Computed values

[PBE] iron diboride (space group #191), +2.4% [0001] uniaxial strain: DOS near EF (about ±0.2 eV) = 0.810 states/eV per atom, Fermi velocity averaged over the Fermi surface = 2.760 10⁵ m/s, spin polarization near the Fermi level = -58.03 %, highest spin magnetic moment among all atomic sites = 0.680 μ_B